With r2SCAN+U and PBEsol+U, we obtain for Fe2O5P (space group C2/c) a strongest infrared line of 1046 cm-1, a strongest infrared line's intensity of 1398 km/mol, a total infrared intensity of 8679 km/mol and a highest polar longitudinal frequency of 1095 cm-1.
With DFT-r2SCAN, we obtain for tetragonal perovskite O3SnSr (remark: has imaginary modes) an electronic permittivity of 3.96, a refractive index of 1.99, a birefringence of 0.017, a reflectance below the gap of 0.110, an electronic polarisability of 7.85 Å³ per formula unit and a highest polar longitudinal frequency of 751 cm-1.
With HSE06 with spin–orbit coupling, we obtain for n-type carriers in magnesium cadmium oxide MgCd4O5 (space group I-4) a Seebeck coefficient at 900 K (doping 1e+18 per cm³) of -451 μV/K, a Seebeck coefficient at 900 K (doping 1e+19 per cm³) of -258 μV/K and a Seebeck coefficient at 900 K (doping 1e+20 per cm³) of -100 μV/K.
Calculations on As2BiS4 (space group P1) with r2SCAN+rVV10 yield a volume of 24.6 Å³/atom.
Calculations on the calcium manganese sulfide Ca5MnS6 (space group C2/m) with DFT-r2SCAN yield a vibrational free energy (50 K) of 36 meV/atom, a vibrational free energy (100 K) of 34 meV/atom, a vibrational free energy (200 K) of 19 meV/atom, a vibrational free energy (298 K) of -7 meV/atom, a vibrational free energy (600 K) of -127 meV/atom and a vibrational free energy (1000 K) of -345 meV/atom.
Calculations on the strontium calcium arsenide Sr2CaAs2 (space group Ibam) with r2SCAN with spin–orbit coupling yield a undoped Seebeck coefficient (a, 900 K) of -811 μV/K, a undoped Seebeck coefficient (b, 900 K) of 304 μV/K and a undoped Seebeck coefficient (c, 900 K) of 224 μV/K.
Calculations on holes in AgAsO6Te (space group P-31c) with HSE06 with spin–orbit coupling yield a Seebeck coefficient at 900 K (doping 1e+18 per cm³) of 832 μV/K, a Seebeck coefficient at 900 K (doping 1e+19 per cm³) of 634 μV/K, a Seebeck coefficient at 900 K (doping 1e+20 per cm³) of 435 μV/K and a Seebeck coefficient at 900 K (doping 1e+21 per cm³) of 235 μV/K.
Calculations on orthorhombic NaO3Ta (space group Pnma) (temperature: 300 K) with DFT-r2SCAN yield a frequency below which heat is carried in 100 nm grains (50%) of 95 cm-1 and a frequency below which heat is carried in 100 nm grains (90%) of 351 cm-1.
Calculations on S2TeZn3 (space group Cc) with DFT-r2SCAN (remark: signs depend on the cell's orientation) yield a second-harmonic coefficient (d33) of -22.2 pm/V, a second-harmonic coefficient (d12) of -15.6 pm/V, a second-harmonic coefficient (d11) of 14.6 pm/V, a second-harmonic coefficient (d32) of 11.3 pm/V, a second-harmonic coefficient (d31) of 10.7 pm/V and a second-harmonic coefficient (d13) of -0.14 pm/V.
Calculations on the silver scandium zirconium sulfide AgScZrS4 (space group Imma) (temperature: 300 K) with DFT-r2SCAN yield a frequency below which heat is carried in 100 nm grains (50%) of 46 cm-1 and a frequency below which heat is carried in 100 nm grains (90%) of 185 cm-1.
With DFT-r2SCAN, we obtain for trigonal Se a refractive indices for light polarised (across c) of 2.990 and a refractive indices for light polarised (along c) of 3.765. Measurements on it find a refractive index of 2.737 (trigonal, class 32, single crystal, at 1150 nm, in the basal plane) and a refractive index of 3.573 (trigonal, class 32, single crystal, at 1150 nm, along c).
With DFT-r2SCAN, we obtain for Ge(SeO3)2 (space group Pa-3) an electronic permittivity of 3.51, an ionic permittivity of 4.22, a refractive index of 1.87, a birefringence of 0.000, a reflectance below the gap of 0.092 and an electronic polarisability of 12.9 Å³ per formula unit.